monoclinic hafnium oxide (P2_1/c, no. 14), Fe_Hf, charge 0, spin 2, about C1 symmetry, nucleus: Hf with 7 O at 2.04 to 2.23 Å, 3.13 Å from the atom with the most spin
functional: HSE06
remark: hardly checked against measurements for such a metal; the ground state is unsure; the isotropic part lacks core polarization
principal component of A(¹⁷⁷Hf) with the smallest absolute value: 4.25 MHz
intermediate-magnitude principal value of the ¹⁷⁷Hf hyperfine tensor: 4.91 MHz
principal component of A(¹⁷⁷Hf) with the largest absolute value: 6.09 MHz